Task: estimate the B2GP-PLYP-D3(BJ)//ωB97X-D3(BJ) result for the gas-phase dissociative ionization e⁻ + Si(O)MeF → SiMeF + O⁺ + 2 e⁻ (remark: not checked against measurements).
Answer: 0 K thermochemical threshold energy 19.88 eV

Task: estimate the rev-vdW-DF2//r2SCAN+rVV10 result for the reaction Zr(OCH3)3* + F* → Zr vacancy + ZrF(OCH3)3(g) at a top Zr atom (originally bonded to 6 F) on β-ZrF4(100) (1.54 nm² cell) (remark: not checked against measurements; a state may be metastable).
Answer: energy to desorb the etch product 3.17 eV

Q: What does DFT-r2SCAN give for ZrN [Fm-3m] (in shear on (111) along [11-2], other stresses relaxed)?
A: The strain energy at 1.4% shear strain is 1.3 meV/atom, the strain energy at 3.5% shear strain is 8.0 meV/atom, the strain energy at 7% shear strain is 32.4 meV/atom, the strain energy at 10.5% shear strain is 72.6 meV/atom, the strain energy at 14% shear strain is 127.4 meV/atom and the strain energy at 17.5% shear strain is 194.6 meV/atom.

Q: What does HSE06 on r2SCAN geometries give for an O atom (neighbours Zn at 1.96 Å (which has 4 O), Zn at 2.03 Å (4 O), In at 2.22 Å (4 O), In at 2.23 Å (5 O); 2.38 Å from the defect) at interstitial H (charge -1; as H on metal; nearest metals In at 1.9 Å, In at 2.0 Å, In at 2.7 Å, Zn at 2.9 Å and In at 3.2 Å) in amorphous In-Ga-Zn oxide (In:Ga:Zn = 3:1:1) (remark: such values missed their lab check; a learned potential made the glass; usually not the lowest form at this charge; includes a lasting rearrangement of the glass)?
A: The ¹⁷O quadrupolar coupling constant C_Q is -3.01 MHz and the asymmetry parameter η of the electric field gradient tensor is 0.50.